Relaxed structures from a DFT study of these cases:
- a Si vacancy with added 2 H near the interface of Si4O5N2 on Si(001)
- a Si vacancy near the interface of Si4O5N2 on Si(001)

They can include metastable forms and reference structures, such as a clean host or a free molecule. Learned potentials proposed many of the starting structures, and made any amorphous part.

A periodic cell (H8N22O54Si153), relaxed in r2SCAN:
237
Lattice="11.5491 0 0 0 11.5491 0 -0.5436 -0.5228 28.8671" pbc="T T T"
O 10.906 7.286 0.165
O 0.385 11.336 0.296
O 3.293 11.309 0.319
Si 10.291 11.411 0.494
Si 9.293 3.837 0.567
O 5.139 6.012 0.587
Si 4.56 7.522 0.646
Si 4.936 11.241 0.622
Si 2.189 3.549 0.656
Si 5.189 3.273 0.825
Si 9.46 7.437 1.003
Si 2.26 7.571 1.012
Si 1.835 11.336 1.116
Si 9.549 1.778 1.806
O 5.539 8.058 1.835
Si 5.459 5.225 2.034
Si 1.777 5.511 2.026
Si 9.537 9.569 1.955
Si 5.47 1.444 2.13
Si 1.824 1.812 2.228
Si 9.365 5.505 2.229
Si 5.518 9.649 2.283
Si 1.803 9.407 2.374
Si 7.566 1.702 3.254
Si 11.338 1.838 3.408
Si 11.385 5.537 3.435
Si 7.373 5.591 3.412
Si 7.599 9.636 3.384
Si 3.635 5.543 3.505
Si 11.322 9.436 3.509
Si 3.681 1.705 3.627
Si 3.672 9.547 3.736
Si 7.467 3.629 4.72
Si 7.475 7.594 4.699
Si 7.56 -0.083 4.811
Si 11.334 7.481 4.813
Si 11.343 11.426 4.781
Si 3.677 3.665 4.912
Si 11.353 3.674 4.865
Si 3.679 7.495 4.873
Si 3.622 11.428 5.048
Si 9.379 7.511 6.132
Si 5.622 3.649 6.211
Si 1.726 3.655 6.237
Si 9.372 3.666 6.153
Si 1.715 7.513 6.185
Si 5.62 7.537 6.184
Si 5.637 11.405 6.219
Si 9.45 11.419 6.186
Si 1.647 11.412 6.25
Si 5.627 5.602 7.546
Si 9.383 5.596 7.519
Si 1.685 9.453 7.534
Si 9.408 9.458 7.507
Si 5.599 1.744 7.592
Si 1.701 1.752 7.616
Si 9.402 1.761 7.57
Si 1.723 5.603 7.573
Si 5.592 9.462 7.553
Si 3.661 1.721 8.928
Si 11.319 1.775 8.933
Si 3.679 5.606 8.911
Si 7.51 5.595 8.943
Si 11.314 5.599 8.896
Si 3.625 9.473 8.873
Si 7.504 9.464 8.924
Si 11.323 9.47 8.889
Si 7.488 1.704 8.969
Si 3.639 7.569 10.248
Si 11.32 7.551 10.228
Si 11.302 -0.157 10.273
Si 3.675 3.65 10.258
Si 7.513 3.645 10.269
Si -0.191 3.679 10.284
Si 7.507 7.547 10.276
Si 3.631 11.349 10.301
Si 7.439 11.329 10.381
Si 1.685 -0.137 11.623
Si 5.597 3.616 11.618
Si 9.428 3.63 11.614
Si 1.76 3.654 11.628
Si 1.686 7.521 11.586
Si 5.559 7.603 11.62
Si 9.433 7.592 11.626
Si 9.408 -0.165 11.687
Si 5.464 11.255 11.79
Si 5.554 5.624 12.825
Si 9.485 5.6 12.838
Si 1.619 9.462 12.91
Si 5.557 1.704 13.03
Si 1.758 5.588 12.95
Si 1.734 1.755 13.054
Si 9.438 1.753 13.059
Si 9.39 9.486 13.075
Si 5.536 9.33 13.259
H 2.849 9.436 13.74
Si 7.525 5.756 14.039
Si -0.203 5.45 14.244
Si 3.72 5.689 14.277
Si -0.183 1.727 14.446
Si 7.481 1.711 14.391
Si 3.67 1.859 14.431
Si -0.207 9.428 14.383
Si 7.522 9.601 14.55
H 3.875 10.336 15.218
Si 7.37 3.845 15.296
Si -0.064 7.383 15.512
Si 7.609 7.525 15.594
Si 3.647 3.846 15.731
Si 3.927 7.528 15.741
Si -0.174 -0.229 15.799
Si -0.228 3.642 15.844
Si 3.758 0.077 15.932
Si 7.63 -0.013 16.074
Si 9.106 3.869 16.768
Si 5.667 4.45 16.802
Si 1.822 6.994 16.845
Si 9.564 7.092 16.778
Si 5.856 6.799 16.939
Si 1.727 0.23 17.05
H 1.616 1.725 17.058
Si 1.768 4.423 17.06
Si 5.612 0.023 17.362
N 9.322 5.443 17.415
Si 9.705 -0.027 17.481
O 8.343 2.795 17.826
O 1.467 7.912 18.171
O 5.388 10.155 18.228
O 6.069 3.982 18.36
N 9.81 7.648 18.423
O 10.273 1.131 18.535
N 5.703 1.384 18.492
O 6.305 6.999 18.51
O 9.502 10.248 18.466
O 2.027 3.762 18.554
Si 6.941 2.641 18.655
Si 9.718 6.019 18.953
Si 1.867 -0.015 19.374
Si 9.413 8.951 19.427
O 11.144 5.442 19.462
N 3.583 -0.066 19.633
O 3.449 8.7 19.59
Si 4.454 9.975 19.57
Si 1.839 8.409 19.661
Si 4.569 1.354 19.829
Si 7.155 7.087 19.89
Si 10.893 1.349 20.041
N 1.07 1.53 19.962
Si 1.953 3.079 20.035
N 7.823 8.688 20.019
N 1.206 10.018 20.047
N 8.497 5.941 20.125
O 7.429 2.372 20.166
N 3.509 2.561 20.594
O 1.359 7.133 20.633
O 7.582 -0.27 20.825
Si 0.46 5.729 20.81
O 10.394 9.046 20.77
O 5.44 9.74 20.829
O 10.637 0.018 20.916
O 10.161 2.521 20.897
H 6.158 6.864 20.937
O 1.353 4.332 20.978
Si 7.044 9.77 21.08
Si -0.077 10.212 21.18
Si 7.067 1.212 21.27
N 5.386 1.186 21.386
Si 9.028 5.664 21.732
N 10.765 5.894 22.027
H 2.906 0.559 22.102
Si 3.891 1.644 22.1
O 8.645 4.175 22.23
Si 9.275 2.692 22.27
O 8.024 1.668 22.491
O 8.109 6.71 22.559
O 7.34 9.287 22.613
O 0.562 10.379 22.672
Si 7.24 7.831 23.321
O 5.65 7.445 23.365
O 10.209 2.468 23.561
O 3.951 2.071 23.674
H 1.243 4.718 23.743
Si 10.967 6.173 23.72
O 10.807 7.755 24.076
Si 1.017 10.897 24.167
H 7.076 4.387 24.329
N 0.864 5.465 24.31
O 3.23 8.094 24.335
O 2.524 -0.06 24.373
O 9.651 5.544 24.456
O 0.061 0.56 24.631
Si 4.712 7.516 24.684
Si 3.584 1.048 24.929
Si 10.494 1.678 24.939
N 7.839 7.754 24.925
N 0.882 9.493 25.131
N 7.112 4.953 25.165
Si 8.386 6.089 25.316
Si 10.909 8.764 25.349
O 4.917 0.276 25.429
O 4.604 6.027 25.361
O 9.791 9.924 25.431
Si 2.199 8.505 25.542
O 9.208 0.931 25.585
N 5.38 8.618 25.825
O 10.999 2.791 25.984
Si 1.348 5.552 25.966
Si 7.061 8.834 26.04
N 7.272 10.556 26.025
O 3.024 1.95 26.15
Si 5.732 5.144 26.161
O 1.808 7.081 26.215
Si 8.899 11.027 26.234
O 2.476 4.474 26.398
Si 5.932 -0.081 26.66
O 10.878 7.922 26.726
O 2.961 9.382 26.653
N 5.094 3.673 26.793
N 8.868 6.156 26.942
Si 3.399 3.29 27.02
N 0.003 5.26 27.011
Si 4.453 9.097 27.174
O 6.491 1.297 27.309
Si -0.398 3.621 27.353
O 6.289 6.034 27.412
Si 10.456 6.515 27.426
O 7.453 8.381 27.558
O 9.223 11.026 27.828
Si 6.075 2.753 27.928
Si 7.622 6.792 27.946
N 5.099 10.534 27.885
O 0.718 2.83 28.201
O 4.365 7.881 28.218
O 9.887 3.601 28.328
O 7.427 3.45 28.475
H 1.197 7.292 28.524
N 3.184 2.986 28.734

A periodic cell (H8N22O54Si153), relaxed in r2SCAN:
237
Lattice="11.5491 0 0 0 11.5491 0 -0.5436 -0.5228 28.8671" pbc="T T T"
O 10.911 7.286 0.158
O 0.401 11.339 0.294
O 3.311 11.313 0.322
Si 10.307 11.411 0.493
Si 9.299 3.837 0.563
O 5.164 6.018 0.591
Si 4.581 7.527 0.65
Si 4.953 11.246 0.625
Si 2.197 3.555 0.656
Si 5.197 3.28 0.824
Si 9.468 7.44 1
Si 2.281 7.576 1.008
Si 1.852 11.34 1.115
Si 9.567 1.78 1.804
O 5.563 8.064 1.835
Si 5.481 5.228 2.037
Si 1.8 5.518 2.021
Si 9.559 9.57 1.956
Si 5.492 1.45 2.129
Si 1.845 1.815 2.225
Si 9.384 5.507 2.225
Si 5.543 9.655 2.285
Si 1.827 9.411 2.372
Si 7.592 1.705 3.257
Si 11.363 1.843 3.401
Si 11.412 5.548 3.421
Si 7.4 5.588 3.42
Si 7.625 9.638 3.388
Si 3.657 5.548 3.504
Si 11.348 9.44 3.506
Si 3.704 1.709 3.625
Si 3.696 9.552 3.735
Si 7.509 3.627 4.733
Si 7.51 7.595 4.705
Si 7.593 -0.081 4.816
Si 11.395 3.687 4.845
Si 11.368 7.485 4.806
Si 11.376 11.433 4.774
Si 3.709 3.67 4.91
Si 3.709 7.5 4.872
Si 3.651 11.433 5.048
Si 9.439 3.675 6.147
Si 9.424 7.514 6.133
Si 5.653 3.649 6.212
Si 1.756 3.663 6.231
Si 1.746 7.517 6.185
Si 5.652 7.538 6.183
Si 5.668 11.408 6.218
Si 9.493 11.425 6.184
Si 1.677 11.418 6.251
Si 5.659 5.604 7.547
Si 9.438 5.599 7.521
Si 1.723 9.458 7.535
Si 5.633 9.464 7.55
Si 9.47 9.463 7.505
Si 5.636 1.745 7.594
Si 1.735 1.762 7.612
Si 9.488 1.772 7.562
Si 1.756 5.607 7.571
Si 3.686 1.727 8.925
Si 7.567 1.758 8.917
Si 3.707 5.608 8.911
Si 7.558 5.602 8.925
Si 11.364 5.597 8.916
Si 3.664 9.475 8.87
Si 7.564 9.477 8.897
Si 11.38 9.463 8.913
Si -0.16 1.737 8.975
Si 3.67 7.572 10.246
Si 7.569 7.552 10.243
Si 7.582 -0.152 10.282
Si -0.169 3.663 10.291
Si 3.69 3.654 10.26
Si 7.532 3.667 10.269
Si -0.168 7.552 10.262
Si 3.678 11.354 10.293
Si -0.117 11.343 10.355
Si 5.628 -0.127 11.6
Si 1.772 3.599 11.632
Si 9.443 3.63 11.617
Si 5.605 3.681 11.625
Si 1.75 7.505 11.649
Si 5.626 7.633 11.553
Si 9.477 7.59 11.628
Si 9.487 -0.169 11.687
Si 1.835 11.273 11.774
Si 9.478 5.599 12.843
Si 5.538 5.698 12.837
Si 1.738 5.529 12.945
Si 5.575 1.756 13.012
Si 5.748 9.536 12.965
Si 1.755 1.704 13.074
Si 9.447 1.752 13.063
Si 9.46 9.482 13.079
Si 1.828 9.305 13.158
H 4.476 9.471 13.72
Si 7.51 5.784 14.04
Si -0.222 5.412 14.255
Si 3.671 5.672 14.279
Si 7.477 1.742 14.391
Si 3.684 1.837 14.438
Si -0.14 9.38 14.41
Si -0.185 1.681 14.451
Si 7.564 9.649 14.512
Si 7.307 3.882 15.3
H 3.871 10.295 15.261
Si -0.177 7.335 15.54
Si 7.492 7.571 15.574
Si 3.584 3.828 15.74
Si -0.181 -0.267 15.816
Si -0.294 3.589 15.842
Si 3.587 7.445 15.816
Si 3.75 0.05 15.944
Si 7.616 0.012 16.071
Si 9.04 3.864 16.768
Si 5.583 4.48 16.807
Si 9.435 7.088 16.774
Si 1.62 6.858 16.949
Si 5.718 6.866 16.92
Si 1.717 0.208 17.062
H 1.612 1.702 17.073
Si 1.665 4.355 17.076
Si 5.593 0.025 17.375
N 9.259 5.435 17.419
Si 9.682 -0.032 17.48
O 8.284 2.786 17.825
O 1.349 7.847 18.242
O 5.371 10.159 18.247
O 6.022 4.004 18.353
N 9.736 7.649 18.409
O 10.244 1.129 18.534
N 5.657 1.393 18.499
O 6.259 7.021 18.474
O 9.452 10.253 18.473
O 1.974 3.703 18.56
Si 6.885 2.656 18.66
Si 9.677 6.022 18.948
Si 1.832 -0.035 19.389
Si 9.362 8.95 19.424
O 11.113 5.466 19.459
N 3.548 -0.078 19.646
O 3.402 8.692 19.559
Si 4.416 9.965 19.573
Si 1.794 8.388 19.692
Si 4.528 1.346 19.839
Si 7.106 7.086 19.868
Si 10.853 1.331 20.047
N 1.03 1.501 19.985
N 7.773 8.687 20.018
Si 1.906 3.051 20.051
N 8.454 5.941 20.119
N 1.172 10.002 20.067
O 7.374 2.388 20.172
N 3.467 2.55 20.606
O 1.344 7.117 20.688
O 7.53 -0.271 20.815
Si 0.425 5.721 20.819
O 10.353 9.031 20.762
O 5.391 9.719 20.84
O 10.584 0 20.917
O 10.124 2.51 20.897
H 6.106 6.846 20.908
O 1.303 4.314 20.977
Si 6.998 9.769 21.081
Si -0.122 10.199 21.188
Si 7.028 1.215 21.269
N 5.348 1.179 21.393
Si 8.989 5.661 21.726
N 10.726 5.886 22.025
H 2.872 0.553 22.116
Si 3.857 1.637 22.111
O 8.61 4.171 22.228
Si 9.241 2.688 22.272
O 7.992 1.661 22.487
O 8.077 6.71 22.554
O 7.314 9.293 22.613
O 0.522 10.376 22.678
Si 7.22 7.835 23.321
O 5.632 7.447 23.365
O 10.177 2.468 23.563
O 3.924 2.071 23.681
H 1.225 4.716 23.734
Si 10.946 6.17 23.715
O 10.792 7.754 24.07
Si 0.999 10.896 24.166
H 7.063 4.392 24.327
N 0.848 5.465 24.301
O 3.22 8.103 24.336
O 2.508 -0.065 24.381
O 9.633 5.543 24.455
O 0.049 0.566 24.624
Si 4.7 7.523 24.687
Si 3.569 1.043 24.935
Si 10.483 1.682 24.938
N 7.827 7.758 24.922
N 0.871 9.492 25.131
N 7.099 4.959 25.163
Si 8.373 6.093 25.316
Si 10.898 8.762 25.343
O 4.908 0.274 25.425
O 4.592 6.036 25.368
O 9.783 9.925 25.426
Si 2.189 8.508 25.544
O 9.203 0.934 25.596
N 5.372 8.627 25.823
O 11.004 2.792 25.978
Si 1.341 5.551 25.956
Si 7.053 8.839 26.039
N 7.269 10.56 26.024
O 3.019 1.944 26.161
Si 5.723 5.151 26.162
O 1.801 7.079 26.207
Si 8.897 11.027 26.237
O 2.47 4.47 26.386
Si 5.928 -0.076 26.655
O 10.872 7.92 26.719
O 2.952 9.379 26.662
N 5.09 3.678 26.791
N 8.862 6.159 26.94
Si 3.396 3.292 27.018
N 0 5.26 27.003
Si 4.449 9.104 27.175
O 6.488 1.304 27.299
Si -0.395 3.621 27.349
O 6.286 6.04 27.411
Si 10.452 6.513 27.42
O 7.449 8.386 27.556
O 9.23 11.017 27.829
Si 6.076 2.759 27.924
Si 7.619 6.797 27.947
N 5.1 10.54 27.882
O 0.723 2.837 28.201
O 4.376 7.888 28.221
O 9.887 3.597 28.317
O 7.429 3.45 28.476
H 1.216 7.294 28.521
N 3.191 2.994 28.734

A periodic cell (H8N22O54Si153, charge +1, net moment 1 μB), relaxed in r2SCAN:
237
Lattice="11.5491 0 0 0 11.5491 0 -0.5436 -0.5228 28.8671" pbc="T T T"
O 10.912 7.299 0.173
O 0.392 11.348 0.293
O 3.301 11.323 0.315
Si 10.298 11.42 0.49
Si 2.196 3.557 0.648
Si 9.296 3.848 0.569
O 5.146 6.024 0.584
Si 4.567 7.534 0.645
Si 4.942 11.252 0.618
Si 5.201 3.284 0.824
Si 9.463 7.449 1.006
Si 2.267 7.588 1.002
Si 1.843 11.349 1.109
Si 9.554 1.788 1.8
O 5.542 8.068 1.839
Si 5.467 5.238 2.03
Si 1.784 5.526 2.008
Si 9.543 9.583 1.951
Si 5.479 1.454 2.127
Si 1.831 1.824 2.221
Si 9.368 5.517 2.228
Si 5.525 9.662 2.279
Si 1.812 9.421 2.367
Si 7.575 1.716 3.246
Si 11.346 1.856 3.396
Si 7.378 5.608 3.408
Si 11.397 5.558 3.415
Si 7.607 9.653 3.377
Si 3.638 5.559 3.492
Si 11.331 9.455 3.5
Si 3.689 1.721 3.618
Si 3.679 9.565 3.73
Si 7.48 3.645 4.709
Si 7.485 7.611 4.691
Si 7.57 -0.066 4.804
Si 11.369 3.699 4.84
Si 11.344 7.497 4.797
Si 11.353 11.446 4.768
Si 3.686 3.684 4.899
Si 3.686 7.511 4.861
Si 3.629 11.447 5.041
Si 9.396 3.693 6.127
Si 9.393 7.529 6.116
Si 9.463 -0.108 6.173
Si 1.733 3.678 6.219
Si 5.632 3.669 6.195
Si 1.722 7.531 6.171
Si 5.628 7.554 6.17
Si 1.653 11.434 6.24
Si 5.646 11.426 6.207
Si 9.439 1.796 7.541
Si 5.636 5.62 7.531
Si 9.399 5.614 7.502
Si 1.691 9.473 7.518
Si 5.603 9.48 7.534
Si 9.426 9.476 7.487
Si 1.709 1.78 7.598
Si 5.613 1.768 7.576
Si 1.729 5.623 7.558
Si 3.633 9.495 8.849
Si 3.667 1.756 8.903
Si 7.528 1.765 8.919
Si 11.34 1.784 8.932
Si 3.686 5.625 8.892
Si 7.524 5.619 8.922
Si 11.324 5.61 8.885
Si 7.522 9.489 8.893
Si 11.333 9.483 8.879
Si 3.675 3.677 10.248
Si 3.636 7.59 10.221
Si 7.52 7.571 10.249
Si 11.322 7.562 10.214
Si 3.643 -0.168 10.258
Si 7.515 -0.154 10.295
Si 11.339 -0.154 10.278
Si -0.188 3.692 10.279
Si 7.517 3.68 10.26
Si 1.729 -0.156 11.632
Si 5.55 -0.143 11.635
Si 1.761 3.646 11.624
Si 9.429 3.644 11.61
Si 5.593 3.68 11.613
Si 1.688 7.522 11.569
Si 9.438 7.606 11.615
Si 5.563 7.654 11.574
Si 9.434 -0.153 11.676
Si 9.477 5.617 12.834
Si 5.554 5.697 12.822
Si 1.717 5.587 12.935
Si 1.682 9.433 12.928
Si 1.732 1.74 13.049
Si 5.561 1.76 13.011
Si 5.716 9.527 13.007
Si 9.433 1.765 13.052
Si 9.43 9.492 13.07
H 2.931 9.34 13.739
Si 7.516 5.784 14.039
Si 3.685 5.642 14.241
Si -0.225 5.429 14.257
Si -0.194 1.694 14.436
Si 7.47 1.732 14.389
Si 3.667 1.79 14.421
Si -0.162 9.422 14.387
Si 7.54 9.655 14.523
H 3.948 10.225 15.234
Si 7.335 3.875 15.287
Si -0.129 7.366 15.518
Si 7.561 7.568 15.571
Si 3.584 3.793 15.729
Si -0.172 -0.246 15.813
Si -0.296 3.596 15.831
Si 3.771 -0.015 15.924
Si 7.627 0.009 16.079
Si 3.752 7.063 16.107
Si 9.055 3.871 16.779
Si 5.602 4.428 16.801
Si 9.498 7.092 16.799
H 1.7 1.671 17.05
Si 5.89 6.803 16.996
Si 1.603 6.854 17.005
Si 1.741 0.171 17.059
Si 1.672 4.322 17.079
Si 5.607 -0.004 17.374
N 9.298 5.439 17.431
Si 9.697 -0.036 17.487
O 8.299 2.787 17.823
O 5.383 10.125 18.236
O 6.019 3.96 18.345
O 1.342 7.859 18.269
N 9.775 7.645 18.43
O 10.258 1.129 18.53
N 5.675 1.363 18.493
O 6.348 6.946 18.543
O 9.475 10.242 18.472
O 1.988 3.689 18.559
Si 6.904 2.625 18.662
Si 9.717 6.017 18.972
Si 1.853 -0.048 19.399
Si 9.394 8.95 19.444
O 11.159 5.466 19.467
N 3.571 -0.096 19.638
O 3.42 8.674 19.555
Si 4.438 9.947 19.574
Si 1.813 8.386 19.727
Si 4.549 1.327 19.842
Si 7.173 7.065 19.945
Si 10.87 1.329 20.047
N 1.05 1.49 19.976
N 7.809 8.677 20.04
Si 1.93 3.036 20.057
N 1.198 9.998 20.093
O 7.396 2.367 20.169
N 8.509 5.923 20.151
N 3.492 2.534 20.599
O 1.378 7.106 20.707
O 7.552 -0.283 20.816
Si 0.458 5.709 20.842
O 10.384 9.029 20.776
O 5.416 9.703 20.835
O 10.597 -0.005 20.906
O 10.145 2.51 20.895
O 1.335 4.3 20.981
H 6.15 6.836 20.963
Si 7.021 9.76 21.096
Si -0.102 10.206 21.21
Si 7.051 1.201 21.276
N 5.371 1.165 21.392
Si 9.031 5.648 21.765
N 10.764 5.872 22.047
H 2.898 0.541 22.112
Si 3.88 1.627 22.115
O 8.634 4.159 22.247
Si 9.269 2.677 22.28
O 8.018 1.651 22.487
O 8.108 6.715 22.559
O 7.329 9.287 22.625
O 0.529 10.401 22.695
Si 7.238 7.828 23.337
O 5.651 7.439 23.37
O 10.214 2.45 23.557
O 3.943 2.07 23.679
Si 10.973 6.168 23.739
H 1.214 4.679 23.781
O 10.814 7.753 24.082
Si 1.013 10.907 24.191
H 7.086 4.376 24.345
N 0.871 5.464 24.321
O 3.232 8.1 24.336
O 2.524 -0.059 24.38
O 9.647 5.542 24.458
O 0.072 0.574 24.667
Si 4.711 7.518 24.689
Si 3.583 1.048 24.94
N 7.845 7.754 24.934
Si 10.492 1.685 24.953
N 0.883 9.495 25.137
N 7.113 4.957 25.171
Si 8.388 6.088 25.329
O 4.921 0.281 25.429
O 4.603 6.031 25.369
Si 10.91 8.767 25.354
O 9.794 9.929 25.425
Si 2.204 8.512 25.545
O 9.203 0.936 25.587
N 5.383 8.623 25.824
O 10.98 2.815 25.985
Si 1.357 5.559 25.978
Si 7.063 8.838 26.045
N 7.275 10.559 26.023
O 3.025 1.953 26.157
Si 5.733 5.149 26.166
O 1.813 7.089 26.218
Si 8.901 11.029 26.233
O 2.484 4.479 26.403
Si 5.939 -0.075 26.66
O 10.878 7.928 26.731
O 2.966 9.392 26.654
N 5.099 3.676 26.793
Si 3.405 3.295 27.023
N 0.012 5.27 27.021
N 8.874 6.159 26.952
Si 4.458 9.107 27.173
O 6.499 1.303 27.307
Si -0.393 3.632 27.359
O 6.293 6.041 27.414
Si 10.461 6.522 27.436
O 7.457 8.387 27.562
O 9.229 11.028 27.825
Si 6.085 2.759 27.925
N 5.105 10.543 27.884
Si 7.625 6.799 27.952
O 0.732 2.833 28.188
O 4.375 7.892 28.219
O 9.907 3.615 28.351
O 7.441 3.457 28.465
H 1.203 7.319 28.517
N 3.195 2.993 28.736

A periodic cell (H8N22O54Si153, net moment 2 μB), relaxed in r2SCAN:
237
Lattice="11.5491 0 0 0 11.5491 0 -0.5436 -0.5228 28.8671" pbc="T T T"
O 10.911 7.296 0.167
O 0.393 11.35 0.292
O 3.301 11.324 0.314
Si 10.298 11.419 0.492
Si 9.296 3.845 0.567
O 5.143 6.024 0.584
Si 4.567 7.535 0.646
Si 4.942 11.252 0.619
Si 2.195 3.559 0.651
Si 5.198 3.284 0.825
Si 9.464 7.45 1.004
Si 2.267 7.591 1.005
Si 1.843 11.351 1.111
Si 9.556 1.788 1.802
O 5.546 8.071 1.835
Si 5.466 5.239 2.03
Si 1.786 5.528 2.011
Si 9.545 9.583 1.954
Si 5.479 1.454 2.128
Si 1.832 1.826 2.223
Si 9.371 5.517 2.225
Si 5.526 9.662 2.28
Si 1.812 9.424 2.37
Si 7.576 1.718 3.25
Si 11.347 1.857 3.4
Si 7.38 5.608 3.408
Si 11.398 5.561 3.417
Si 7.608 9.654 3.381
Si 3.64 5.56 3.496
Si 11.332 9.457 3.505
Si 3.69 1.722 3.622
Si 3.681 9.566 3.733
Si 7.482 3.647 4.714
Si 7.487 7.611 4.695
Si 7.572 -0.065 4.809
Si 11.372 3.703 4.843
Si 11.346 7.499 4.802
Si 11.354 11.449 4.774
Si 3.688 3.685 4.903
Si 3.688 7.512 4.865
Si 3.631 11.447 5.045
Si 9.4 3.699 6.13
Si 9.395 7.532 6.123
Si 1.656 -0.113 6.247
Si 9.465 -0.103 6.181
Si 1.735 3.681 6.224
Si 5.634 3.671 6.2
Si 1.724 7.533 6.177
Si 5.63 7.555 6.175
Si 5.648 11.428 6.214
Si 9.443 1.805 7.547
Si 5.638 5.622 7.538
Si 9.4 5.617 7.51
Si 1.694 9.474 7.525
Si 5.606 9.481 7.541
Si 9.427 9.48 7.495
Si 1.712 1.784 7.605
Si 5.617 1.771 7.583
Si 1.732 5.625 7.565
Si 3.671 1.76 8.91
Si 7.533 1.774 8.925
Si 11.344 1.79 8.941
Si 3.688 5.628 8.901
Si 7.526 5.625 8.93
Si 11.327 5.613 8.894
Si 3.636 9.496 8.857
Si 7.524 9.491 8.902
Si 11.337 9.484 8.887
Si 3.641 7.592 10.234
Si 11.324 7.563 10.225
Si 3.648 -0.164 10.264
Si 11.344 -0.151 10.283
Si 7.521 -0.144 10.295
Si -0.184 3.697 10.291
Si 3.677 3.68 10.258
Si 7.514 3.688 10.272
Si 7.516 7.575 10.261
Si 1.734 -0.151 11.64
Si 5.561 -0.131 11.633
Si 9.429 3.645 11.617
Si 1.766 3.66 11.639
Si 5.59 3.701 11.631
Si 1.691 7.519 11.581
Si 9.438 7.6 11.623
Si 5.565 7.657 11.591
Si 9.439 -0.159 11.678
Si 9.47 5.612 12.848
Si 5.526 5.711 12.858
Si 1.686 9.437 12.933
Si 5.563 1.771 13.014
Si 1.742 5.595 12.963
Si 5.707 9.545 13.009
Si 1.741 1.748 13.056
Si 9.44 1.756 13.051
Si 9.43 9.488 13.077
H 2.943 9.348 13.732
Si 7.506 5.776 14.054
Si -0.222 5.431 14.257
Si 3.68 5.724 14.321
Si -0.188 1.698 14.439
Si 7.48 1.726 14.382
Si 3.674 1.836 14.433
Si -0.161 9.402 14.39
Si 7.538 9.627 14.527
H 3.97 10.268 15.18
Si 7.331 3.855 15.297
Si -0.121 7.354 15.538
Si 7.518 7.549 15.603
Si 3.597 3.835 15.74
Si -0.167 -0.254 15.803
Si -0.274 3.597 15.84
Si 3.78 0.008 15.903
Si 3.724 7.391 16.016
Si 7.629 -0.005 16.067
Si 9.067 3.859 16.767
Si 5.624 4.43 16.81
Si 9.485 7.087 16.782
Si 1.75 0.161 17.045
Si 5.797 6.779 16.988
Si 1.655 6.854 16.983
H 1.695 1.659 17.057
Si 1.682 4.353 17.084
Si 5.61 -0.005 17.362
N 9.294 5.43 17.422
Si 9.7 -0.045 17.476
O 8.315 2.773 17.819
O 5.383 10.127 18.231
O 1.333 7.833 18.271
O 6.04 3.955 18.363
N 9.77 7.636 18.422
O 10.263 1.115 18.529
N 5.683 1.355 18.492
O 6.306 6.953 18.537
O 9.477 10.237 18.47
O 1.988 3.683 18.561
Si 6.917 2.617 18.654
Si 9.71 6.009 18.957
Si 1.854 -0.057 19.385
Si 9.39 8.938 19.431
O 11.145 5.452 19.47
N 3.571 -0.099 19.637
O 3.416 8.671 19.557
Si 4.435 9.941 19.563
Si 1.809 8.373 19.712
Si 4.553 1.322 19.832
Si 7.154 7.059 19.915
Si 10.874 1.319 20.041
N 1.053 1.48 19.975
Si 1.929 3.031 20.049
N 7.805 8.667 20.03
N 8.499 5.92 20.14
N 1.196 9.99 20.083
O 7.413 2.349 20.163
N 3.491 2.526 20.599
O 1.373 7.1 20.712
O 7.555 -0.295 20.82
Si 0.454 5.702 20.833
O 10.378 9.022 20.771
O 5.413 9.698 20.828
O 10.599 -0.01 20.912
O 10.151 2.501 20.894
O 1.331 4.292 20.984
H 6.158 6.834 20.963
Si 7.018 9.747 21.083
Si -0.103 10.195 21.196
Si 7.055 1.19 21.269
N 5.375 1.162 21.388
Si 9.024 5.641 21.746
N 10.757 5.865 22.042
H 2.905 0.527 22.112
Si 3.881 1.619 22.105
O 8.633 4.152 22.24
Si 9.267 2.67 22.27
O 8.019 1.641 22.485
O 8.108 6.694 22.57
O 7.324 9.273 22.617
O 0.529 10.385 22.688
Si 7.235 7.817 23.327
O 5.647 7.428 23.371
O 10.206 2.45 23.557
O 3.94 2.063 23.672
Si 10.965 6.162 23.729
H 1.249 4.716 23.751
O 10.805 7.747 24.077
Si 1.009 10.897 24.178
H 7.08 4.38 24.34
N 0.866 5.462 24.317
O 3.229 8.094 24.337
O 2.519 -0.066 24.381
O 9.651 5.535 24.469
O 0.066 0.564 24.655
Si 4.71 7.515 24.689
Si 3.58 1.044 24.932
Si 10.492 1.679 24.945
N 7.839 7.751 24.929
N 0.88 9.488 25.134
N 7.111 4.954 25.172
Si 8.386 6.087 25.325
Si 10.906 8.76 25.347
O 4.918 0.277 25.426
O 4.601 6.029 25.373
O 9.791 9.924 25.426
Si 2.2 8.507 25.544
O 9.205 0.932 25.589
N 5.38 8.622 25.822
O 10.991 2.801 25.982
Si 1.353 5.554 25.971
Si 7.061 8.835 26.039
N 7.273 10.557 26.022
O 3.026 1.949 26.153
Si 5.733 5.147 26.167
O 1.813 7.083 26.22
Si 8.9 11.026 26.233
O 2.48 4.474 26.399
Si 5.935 -0.077 26.657
O 10.877 7.923 26.726
O 2.962 9.387 26.653
N 5.097 3.674 26.793
Si 3.403 3.291 27.02
N 0.008 5.265 27.015
N 8.87 6.158 26.95
Si 4.456 9.105 27.172
O 6.495 1.301 27.305
Si -0.394 3.626 27.354
O 6.292 6.038 27.416
Si 10.458 6.518 27.43
O 7.453 8.386 27.558
O 9.227 11.024 27.826
Si 6.081 2.756 27.926
N 5.102 10.541 27.881
Si 7.623 6.799 27.951
O 0.728 2.833 28.193
O 4.374 7.89 28.216
O 9.898 3.608 28.336
O 7.436 3.453 28.468
H 1.203 7.319 28.52
N 3.192 2.992 28.734
